vanadium boride (V3B2) (P4/mbm), (100) surface plane, 8.5 Å thick film by DFT (LDA) -> DOS within ~0.2 eV of E_F 0.705 states/eV per atom
calcium gallium nitride (Ca4Ga2N) (I41/amd), (110) surface plane, 8.4 Å thick film by WC -> DOS within ~0.2 eV of E_F 0.422 states/eV per atom
YCuBC (P4/nmm), (100) surface plane, 5.3 Å thick film by r2SCAN+rVV10 -> DOS within ~0.2 eV of E_F 0.215 states/eV per atom
intermetallic CrCo (Pmma), (001) surface plane, 12.9 Å thick film by r2SCAN-L -> DOS within ~0.2 eV of E_F 1.182 states/eV per atom
Ni2AgSn (Ama2), (010) surface, 9.6 Å film by WC -> DOS within ~0.2 eV of E_F 0.823 states/eV per atom
calcium zinc aluminum silicide (CaZn2AlSi) (I-4m2) by TASK -> DOS within ~0.2 eV of E_F 0.173 states/eV per atom
Ca2NiCu (R3m) by WC -> DOS within ~0.2 eV of E_F 0.646 states/eV per atom
manganese gallium boride (MnGaB) (Cmmm), (100) surface plane, 8.4 Å thick film by hybrid DFT (HSE06) -> DOS within ~0.2 eV of E_F 0.305 states/eV per atom, electron spin polarization in an energy window around E_F -22.76 %, largest local spin magnetic moment μ_spin 3.373 Bohr magnetons
ordered NbNiGe0.5Si0.5 (Pmc21), (010) surface plane, 7.1 Å thick film by hybrid DFT (HSE06) -> DOS within ~0.2 eV of E_F 0.600 states/eV per atom
intermetallic NiPt (I41/amd), (001) surface plane, 3.8 Å thick film by DFT (r2SCAN) -> DOS within ~0.2 eV of E_F 1.209 states/eV per atom, electron spin polarization in an energy window around E_F -74.17 %, largest local spin magnetic moment μ_spin 1.018 Bohr magnetons, m_L (most magnetic element) 0.035 Bohr magnetons
intermetallic BaMgAu (P4/nmm) by r2SCAN-L -> DOS within ~0.2 eV of E_F 0.725 states/eV per atom
intermetallic Zr3ZnIn2 (P4/mmm), (110) surface plane, 6.5 Å thick film by DFT-PBEsol -> DOS within ~0.2 eV of E_F 1.093 states/eV per atom
intermetallic Pd4Cu5 (Immm), (010) surface plane, 8.0 Å thick film by r2SCAN+SOC -> DOS within ~0.2 eV of E_F 0.583 states/eV per atom
intermetallic CaMg2Cu4 (I4/mmm), (100) surface plane, 9.9 Å thick film by DFT (LDA) (remark: doubtful) -> DOS within ~0.2 eV of E_F 0.430 states/eV per atom
intermetallic LuNiAl2 (Cmcm), (001) surface plane, 10.2 Å thick film by DFT (r2SCAN) -> DOS within ~0.2 eV of E_F 0.523 states/eV per atom
La6CSb2 (Fm-3m), (111) surface plane, 5.8 Å thick film by DFT (r2SCAN) -> DOS within ~0.2 eV of E_F 1.661 states/eV per atom
Sc6AsS5 (C2/m), (010) surface plane, 16.5 Å thick film by hybrid DFT (HSE06) -> DOS within ~0.2 eV of E_F 0.340 states/eV per atom
intermetallic ZrPd4Al3 (R-3m), (10-10) surface plane, 5.0 Å thick film by DFT (r2SCAN) -> DOS within ~0.2 eV of E_F 0.402 states/eV per atom
intermetallic Sr3PdCu, thin (010)-oriented layer, with a thickness of about 8 Å, orientation given in the ordered crystal's own axes by DFT-PBEsol -> DOS within ~0.2 eV of E_F 0.657 states/eV per atom
intermetallic MgAu2Sn (Fm-3m) by MVS -> DOS within ~0.2 eV of E_F 0.268 states/eV per atom, average Fermi velocity 11.16 10⁵ m/s
SrRu2SiP (I4mm), (100) surface plane, 4.1 Å thick film by HSEsol -> DOS within ~0.2 eV of E_F 0.434 states/eV per atom
intermetallic PdAuAl4, thin (101)-oriented layer, parent-cubic {111} orientation, thickness of about 14 Å, with replacement of the outermost aluminum by gallium by HISS (remark: doubtful) -> DOS within ~0.2 eV of E_F 0.375 states/eV per atom
CaZn2GaAl (Imm2) by optB86b-vdW -> DOS within ~0.2 eV of E_F 0.358 states/eV per atom
intermetallic MgIrZn, thin (110)-oriented layer, around 9 Å in thickness by r2SCAN-L -> DOS within ~0.2 eV of E_F 0.573 states/eV per atom